Calculated properties

HfS$_{2}$Se$_{2}$Te$_{2}$Zr$_{2}$ in Cm; rSCAN; density of states within about 0.2 eV of the Fermi level: 0.106 states/eV per atom
Ru$_{5}$Si$_{4}$Ta in P4/mmm, -0.75% biaxial strain parallel to (110); r2SCAN meta-GGA; density of states within about 0.2 eV of the Fermi level: 0.339 states/eV per atom; mean in-plane stress, positive in tension: -3.066 GPa
Fe$_{2}$MnNZn in P4/mmm, (110)-plane biaxial strain: +2%, cell clamped out of plane; DFT (PBEsol); density of states within about 0.2 eV of the Fermi level: 0.852 states/eV per atom; spin polarisation near the Fermi level: -21.04 %; largest spin moment on one atom: 1.462 μB; energy relative to the unstrained cell: 12.97 meV/atom; mean in-plane stress, positive in tension: 9.887 GPa
InRu$_{3}$Y$_{4}$ in P4/mmm; DFT-LDA; density of states within about 0.2 eV of the Fermi level: 0.569 states/eV per atom
AlCoRu in Cmcm, (001)-plane biaxial strain: +1.6%, cell clamped out of plane; r2SCAN meta-GGA; density of states within about 0.2 eV of the Fermi level: 0.628 states/eV per atom; spin polarisation near the Fermi level: -46.64 %; largest spin moment on one atom: 2.144 μB; energy relative to the unstrained cell: 8.557 meV/atom; mean in-plane stress, positive in tension: 6.426 GPa
Cu$_{3}$Ta in Pm-3m; OFR2; density of states within about 0.2 eV of the Fermi level: 1.474 states/eV per atom; mean Fermi velocity: 2.420 10⁵ m/s
GeSi$_{2}$VW$_{2}$ in Cmmm, at the lattice parameters of Ti$_{2}$VSi$_{2}$Ge; AM05; density of states within about 0.2 eV of the Fermi level: 0.691 states/eV per atom
AsBi$_{2}$PSc$_{4}$ in P2/m, at 0.5 gigapascals; MS2; density of states within about 0.2 eV of the Fermi level: 0.250 states/eV per atom
TaWN2 in Cmc21; r²SCAN+SOC; density of states within about 0.2 eV of the Fermi level: 0.402 states/eV per atom
YZnNiSn2 in I-4m2, on the lattice of YZnNiGe2; WC; density of states within about 0.2 eV of the Fermi level: 0.208 states/eV per atom
Al$_{5}$Pt in P-3m1; r2SCAN meta-GGA; density of states within about 0.2 eV of the Fermi level: 0.358 states/eV per atom; Drude plasma energy (mean over directions): 7.786 eV; Drude plasma energy (in the basal plane): 7.560 eV; Drude plasma energy (along c): 8.218 eV; resistivity times mean free path, ρλ (mean over directions): 9.418 10⁻¹⁶ Ω m²; resistivity times mean free path, ρλ (in the basal plane): 10.21 10⁻¹⁶ Ω m²
Mo$_{3}$Nb$_{5}$ in P4/mmm; WC; density of states within about 0.2 eV of the Fermi level: 0.742 states/eV per atom
AlV$_{3}$ in P4/mmm, (100)-plane biaxial strain: -2.4%, cell clamped out of plane; LAK; density of states within about 0.2 eV of the Fermi level: 0.675 states/eV per atom; mean Fermi velocity: 3.049 10⁵ m/s
BiNbTi$_{2}$ in P4/mmm; DFT-LDA; density of states within about 0.2 eV of the Fermi level: 0.758 states/eV per atom; mean Fermi velocity: 3.298 10⁵ m/s
V2Ag in Fmmm; HSE06 hybrid DFT; density of states within about 0.2 eV of the Fermi level: 0.559 states/eV per atom; mean Fermi velocity: 3.876 10⁵ m/s
AlHfSe in P4/nmm; HISS; density of states within about 0.2 eV of the Fermi level: 0.235 states/eV per atom
CHf$_{2}$N$_{2}$V in Cm, at the lattice parameters of Nb$_{2}$VCN$_{2}$; DFT (PBEsol); density of states within about 0.2 eV of the Fermi level: 0.667 states/eV per atom; Drude plasma energy (mean over directions): 2.841 eV; resistivity times mean free path, ρλ (mean over directions): 13.22 10⁻¹⁶ Ω m²
MoScV$_{4}$ in F-43m, at the lattice parameters of ScMoCr$_{4}$; DFT-LDA; density of states within about 0.2 eV of the Fermi level: 1.575 states/eV per atom
Au$_{5}$Pt in Cmmm, (100)-plane biaxial strain: -3.6%, cell clamped out of plane; AM05; density of states within about 0.2 eV of the Fermi level: 0.295 states/eV per atom
AuCaCuGe$_{2}$ in I-4m2; HSE06 hybrid DFT; density of states within about 0.2 eV of the Fermi level: 0.272 states/eV per atom
Al$_{4}$Hf$_{2}$La in I4/mmm, at the lattice parameters of LaNb$_{2}$Al$_{4}$; WC; density of states within about 0.2 eV of the Fermi level: 0.886 states/eV per atom
Hf$_{3}$N$_{3}$Ta in R3m, at the lattice parameters of Hf$_{3}$ZrN$_{3}$; OFR2; density of states within about 0.2 eV of the Fermi level: 0.427 states/eV per atom
MgNbSb in P4/nmm; DFT (PBEsol); density of states within about 0.2 eV of the Fermi level: 0.858 states/eV per atom; Drude plasma energy (mean over directions): 2.827 eV; Drude plasma energy (in the basal plane): 3.151 eV; Drude plasma energy (along c): 2.029 eV; resistivity times mean free path, ρλ (mean over directions): 16.72 10⁻¹⁶ Ω m²; resistivity times mean free path, ρλ (in the basal plane): 14.10 10⁻¹⁶ Ω m²
CoCu$_{4}$Ni in P4/mmm; HSE06 hybrid DFT; density of states within about 0.2 eV of the Fermi level: 0.351 states/eV per atom; spin polarisation near the Fermi level: -42.87 %; largest spin moment on one atom: 2.290 μB